HfMnO4 in P2/c, point defect Va_Mn^{×}, 24 atoms/cell by SCAN+rVV10 (remark: not the ground state) => net spin magnetic moment per cell 7.051 μB, largest single-site spin moment (m_max) 2.579 μB